Computed values

1. TaCu2 in P6/mmm, (11-20) surface, 4.2 Å film: vdW-DF3-opt1 electronic density of states near the Fermi level (within about 0.2 eV) 1.146 states/eV per atom
2. RuNiCuAl2 in I4mm, (100) surface, 7.4 Å film: LDA (VWN) electronic density of states near the Fermi level (within about 0.2 eV) 0.594 states/eV per atom
3. WRuNi2 in I4/mmm, (100) surface, 5.4 Å film: optPBE-vdW electronic density of states near the Fermi level (within about 0.2 eV) 1.444 states/eV per atom
4. TiV2C2, (11-20) film, about 7 Å thick (on the ordered crystal's own axes): DFT-PBEsol electronic density of states near the Fermi level (within about 0.2 eV) 0.675 states/eV per atom